First-principles data

- ZnO (space group P63mc) with 1.39% Zr occupancy of the Zn sites (5.9×10²⁰ Zr atoms per cm³), periodic array of neutral dopants, at the undoped r2SCAN lattice, no spin-orbit coupling: r²SCAN (remark: not checked against measurements) shift of the lowest VBM sublevel (doped − undoped) -0.297 eV, spectral weight carried by the lowest component of the split valence band maximum 17 %, doping-induced shift of the second-lowest sublevel of the split valence band edge 0.055 eV, second-lowest-sublevel spectral weight of the split valence band edge E_v 75 %
- ZnO (space group P63mc) with 1.39% Ge occupancy of the Zn sites (5.9×10²⁰ Ge atoms per cm³), periodic array of neutral dopants, at the undoped r2SCAN lattice, no spin-orbit coupling: r²SCAN (remark: not checked against measurements) shift of the lowest VBM sublevel (doped − undoped) -0.296 eV, spectral weight carried by the lowest component of the split valence band maximum 16 %, doping-induced shift of the second-lowest sublevel of the split valence band edge 0.042 eV, second-lowest-sublevel spectral weight of the split valence band edge E_v 77 %
- SnO2 (tetragonal, P42/mnm) with 3.12% Si occupancy of the Sn site (8.6×10²⁰ cm⁻³), periodic array of neutral dopants, at the undoped r2SCAN lattice, no spin-orbit coupling: HSE06 on r2SCAN geometries (remark: not checked against measurements) shift of the lowest VBM sublevel (doped − undoped) -0.181 eV, spectral weight carried by the lowest component of the split valence band maximum 17 %, doping-induced shift of the second-lowest sublevel of the split valence band edge 0.128 eV, second-lowest-sublevel spectral weight of the split valence band edge E_v 80 %
- 4H-SiC:Ga (P63mc, 1.56% of Si sites, [Ga] = 7.6×10²⁰ cm⁻³), periodic array of neutral dopants, site beside 4 C (hexagonal), at the undoped r2SCAN lattice, site symmetry 3m, no spin-orbit coupling: r²SCAN (remark: not checked against measurements; another form is close in energy, and other methods may prefer it) shift of the lowest VBM sublevel (doped − undoped) -0.311 eV, spectral weight carried by the lowest component of the split valence band maximum 14 %, doping-induced shift of the second-lowest sublevel of the split valence band edge 0.097 eV, second-lowest-sublevel spectral weight of the split valence band edge E_v 85 %
- 3C-SiC (F-43m) with B on 6.25% of the C sites (3.0×10²¹ cm⁻³), periodic array of neutral dopants, at the undoped r2SCAN lattice, no spin-orbit coupling: HSE06 on r2SCAN geometries (remark: not checked against measurements) shift of the lowest VBM sublevel (doped − undoped) -0.636 eV, spectral weight carried by the lowest component of the split valence band maximum 26 %, doping-induced shift of the second-lowest sublevel of the split valence band edge 0.589 eV, second-lowest-sublevel spectral weight of the split valence band edge E_v 73 %
- 4H-SiC:Ge (P63mc, [Ge] = 3.0×10²¹ cm⁻³, 6.25% of C sites), periodic array of neutral dopants, site beside 4 Si (hexagonal), at the undoped r2SCAN lattice, site symmetry 3m, no spin-orbit coupling: r²SCAN (remark: not checked against measurements; another form is close in energy, and other methods may prefer it; the valence band edge is ill-defined) shift of the lowest VBM sublevel (doped − undoped) -0.326 eV, spectral weight carried by the lowest component of the split valence band maximum 63 %, doping-induced shift of the second-lowest sublevel of the split valence band edge 1.509 eV, second-lowest-sublevel spectral weight of the split valence band edge E_v 30 %
- 2H-phase WSe2 (P63/mmc) with 6.25% substitution of P for Se (dopant density 2.0×10²¹ cm⁻³), bulk layered crystal, periodic array of neutral dopants, at the undoped r2SCAN+rVV10 lattice, no spin-orbit coupling: HSE06 on r2SCAN+rVV10 geometries (remark: not checked against measurements) shift of the lowest VBM sublevel (doped − undoped) -0.646 eV, spectral weight carried by the lowest component of the split valence band maximum 23 %, doping-induced shift of the second-lowest sublevel of the split valence band edge 0.478 eV, second-lowest-sublevel spectral weight of the split valence band edge E_v 74 %
- 4H-SiC (P63mc) with Te on 6.25% of the Si sites (3.0×10²¹ cm⁻³), periodic array of neutral dopants, site beside 4 C (quasi-cubic), at the undoped r2SCAN lattice, site symmetry m, no spin-orbit coupling: LAK on r2SCAN geometries (remark: not checked against measurements; its carriers are neither clearly free nor bound) shift of the lowest VBM sublevel (doped − undoped) -0.195 eV, spectral weight carried by the lowest component of the split valence band maximum 14 %, doping-induced shift of the second-lowest sublevel of the split valence band edge -0.117 eV, second-lowest-sublevel spectral weight of the split valence band edge E_v 78 %
- crystalline silicon (Fd-3m) with 9.2×10²⁰ cm⁻³ of nitrogen impurities occupying 1.85% of the lattice sites, periodic array of neutral dopants, at the undoped r2SCAN lattice, site symmetry 3m, no spin-orbit coupling: LAK on r2SCAN geometries (remark: not checked against measurements; another form is close in energy, and other methods may prefer it) shift of the lowest majority-spin VBM-derived level upon doping -0.058 eV, spectral wt. (lowest VB-edge sublevel, maj. spin) 61 %, ΔE on doping, 2nd-lowest split VBM level (majority spin) 0.057 eV, spectral weight of the 2nd-lowest sublevel of the split VB edge for majority spin 29 %
- 4H-SiC:B (P63mc, 1.56% of C sites, [B] = 7.6×10²⁰ cm⁻³), periodic array of neutral dopants, site beside 4 Si (quasi-cubic), at the undoped r2SCAN lattice, site symmetry 3m, no spin-orbit coupling: TASK on r2SCAN geometries (remark: not checked against measurements; another form is close in energy, and other methods may prefer it; its carriers are neither clearly free nor bound; the valence band edge is ill-defined) doping-induced valence-band-edge shift ΔE_v for the lowest split component (minority spin) -0.204 eV, spectral weight of the lowest-energy component of the split valence band maximum in the minority-spin channel 44 %, shift of the second-lowest minority-spin VBM-derived level upon doping 0.303 eV, spectral weight of the second-lowest-energy component of the split valence band maximum in the minority-spin channel 55 %
- InGaZnO4 (R3m) with Zr on 25% of the Zn sites (3.1×10²¹ cm⁻³), crystal with Ga and Zn in separate layers, periodic array of neutral dopants, at the undoped r2SCAN lattice, no spin-orbit coupling: TASK on r2SCAN geometries (remark: not checked against measurements; the valence band edge is ill-defined) shift of the lowest VBM sublevel (doped − undoped) -2.497 eV, spectral weight carried by the lowest component of the split valence band maximum 8 %, doping-induced shift of the second-lowest sublevel of the split valence band edge -1.250 eV, second-lowest-sublevel spectral weight of the split valence band edge E_v 15 %, shift on doping of the third-lowest level into which the valence band edge splits -1.175 eV, spectral weight of the third-lowest level into which the valence band edge splits 11 %
- Se-substituted ZnO (P63mc, O-site dopant fraction 2.78%, dopant concentration 1.2×10²¹ cm⁻³), periodic array of neutral dopants, at the undoped r2SCAN lattice, no spin-orbit coupling: r²SCAN (remark: not checked against measurements; the valence band edge is ill-defined) shift of the lowest VBM sublevel (doped − undoped) -0.132 eV, spectral weight carried by the lowest component of the split valence band maximum 44 %, doping-induced shift of the second-lowest sublevel of the split valence band edge 0.236 eV, second-lowest-sublevel spectral weight of the split valence band edge E_v 48 %
- Sb-doped 3C-SiC (F-43m, 4.5×10²⁰ cm⁻³, 0.926% of C sites substituted), periodic array of neutral dopants, at the undoped r2SCAN lattice, no spin-orbit coupling: TASK on r2SCAN geometries (remark: not checked against measurements) shift of the lowest VBM sublevel (doped − undoped) -0.154 eV, spectral weight carried by the lowest component of the split valence band maximum 45 %, doping-induced shift of the second-lowest sublevel of the split valence band edge 0.172 eV, second-lowest-sublevel spectral weight of the split valence band edge E_v 52 %
- SiGe (F-43m) with 6.25% of the Ge atoms replaced by N (1.5×10²¹ cm⁻³), ordered alloy, periodic array of neutral dopants, at the undoped r2SCAN lattice, site symmetry 3m, no spin-orbit coupling: TASK on r2SCAN geometries (remark: not checked against measurements; another form is close in energy, and other methods may prefer it) doping-induced valence-band-edge shift ΔE_v for the lowest split component (minority spin) -0.164 eV, spectral weight of the lowest-energy component of the split valence band maximum in the minority-spin channel 54 %, shift of the second-lowest minority-spin VBM-derived level upon doping -0.068 eV, spectral weight of the second-lowest-energy component of the split valence band maximum in the minority-spin channel 24 %
- 4H-SiC:Ga (P63mc, [Ga] = 1.0×10²¹ cm⁻³, 2.08% of C sites), periodic array of neutral dopants, site beside 4 Si (hexagonal), at the undoped r2SCAN lattice, site symmetry 3m, no spin-orbit coupling: TASK on r2SCAN geometries (remark: not checked against measurements; another form is close in energy, and other methods may prefer it; the valence band edge is ill-defined) shift of the lowest majority-spin VBM-derived level upon doping -0.223 eV, spectral wt. (lowest VB-edge sublevel, maj. spin) 67 %, ΔE on doping, 2nd-lowest split VBM level (majority spin) 0.850 eV, spectral weight of the 2nd-lowest sublevel of the split VB edge for majority spin 27 %
- Sn-doped 3C-SiC (F-43m, 4.5×10²⁰ cm⁻³, 0.926% of C sites substituted), periodic array of neutral dopants, at the undoped r2SCAN lattice, no spin-orbit coupling: LAK on r2SCAN geometries (remark: not checked against measurements) shift of the lowest VBM sublevel (doped − undoped) -0.081 eV, spectral weight carried by the lowest component of the split valence band maximum 85 %, doping-induced shift of the second-lowest sublevel of the split valence band edge 0.819 eV, second-lowest-sublevel spectral weight of the split valence band edge E_v 11 %